First-principles data

Task: estimate the LAK on r²SCAN geometries result for a Zn atom (bonded to 5 O; 3.85 Å from the defect) at an O vacancy with one H 2.6 Å away (charge -1; as H on metal; the missing O was bonded to 1 Ga and 2 Zn; the metals nearest to the vacant site are Zn at 1.4 Å, Zn at 1.5 Å, Zn at 1.8 Å, Ga at 2.5 Å and Zn at 2.9 Å) in Ga-Zn-O in the amorphous phase (Ga:Zn at. ratio 1:5) (remark: such values missed their lab check; a learned potential made the glass; it may ionize in a larger cell; metals trap two of the electrons, and in HSE06 such forms are almost never as stable as charge +1; the sign means little, as η is near 1).
Answer: ⁶⁷Zn NQCC (C_Q) 12.6 MHz

Q: What does ωB97X-D3(BJ) give for the transition state of the gas-phase protolysis WO(NH2)2Cl2 + NH3 → WO(NH2)3Cl + HCl (singlet path)?
A: The forming H–Cl bond length is 1.44 Å and the BO_Mayer(H–Cl) of the forming bond is 0.69.

Task: estimate the HSE06 result for a vacancy neighboring an interstitial F atom (Vac_Ge–Fᵢ) in Ge (lowest formation energy configuration for each q) (remark: a charge isn't stable at this strain).
Answer: charge transition level ε(+1/0) relative to the VBM at +2% biaxial strain in the (001) plane, most favorable defect orientation -0.039 eV

Q: What does r²SCAN give for an O atom (bonded to 2 In, 1 Ga and 1 Zn; 3.42 Å from the defect) at interstitial H (charge -1; as a hydroxyl; nearest metals Ga at 2.3 Å, Zn at 2.4 Å, Zn at 2.7 Å, In at 2.8 Å and Ga at 2.8 Å) in a-InGaZnO (In:Ga:Zn = 1:3:2) (remark: such values missed their lab check; a learned potential made the glass; metals trap two of the electrons, and in HSE06 such forms are almost never as stable as charge +1; includes a lasting rearrangement of the glass)?
A: The ¹⁷O C_Q is 3.03 MHz and the asymmetry parameter of the nuclear quadrupole interaction is 0.53.

Task: estimate the PBEsol result for a free-standing 1.52 nm diameter [2-1-10] nanowire of Co (space group P63/mmc) (43 atoms per repeat) (remark: a lower magnetic state may have been missed).
Answer: density of states at the Fermi level 0.890 states/(eV atom)

Task: estimate the HISS result for N_O-H complex near the a-HfO₂/a-In₂O₃ interface (depth in a-In₂O₃ = 2.3 Å, relative to interface 1) (remark: one site in one model; shallow levels aren't counted; the passivant doesn't stay bonded at the defect; includes a wider rearrangement of the stack; a more oxidized form may be more stable; its depth differs with its charge).
Answer: energetically favored charge state with the Fermi level at the top of the valence band of amorphous In₂O₃ 6 e and charge state of lowest formation energy at the conduction band minimum of amorphous In₂O₃ 0.00 e

Q: What does harmonic transition-state theory on rev-vdW-DF2 give for the reaction SiH₃N(CH₃)₂* → N(CH₃)₂* + SiH₃* on Si-terminated tetragonal MoSi₂(112) precovered with 6.5 Br per nm² (supercell area of 1.24 nm²) (remark: this method missed its lab check on clean surfaces' barriers; the layer has a lower arrangement that the search missed; the barrier may be too high, as the path starts above the reactants' lowest state; the surface itself rearranges; may be too fast, as any rise to the separated fragments isn't counted)?
A: The decadic logarithm of the reactive sticking coefficient at 300 °C in the absence of blocking by the layer is -18.5.

Task: estimate the harmonic transition-state theory on r²SCAN+rVV10//rev-vdW-DF2 result for the splitting of Ni(PF₃)₃* into Ni(PF₃)₂* and PF₃* on the (010) face of NiSi terminated by nickel and silicon (b the shortest axis, c the longest) (remark: the same calculation in rev-vdW-DF2 missed its lab check on barriers).
Answer: common logarithm of the rate constant of the back reaction in s⁻¹ per site, at 300 °C and unit coverages 5.7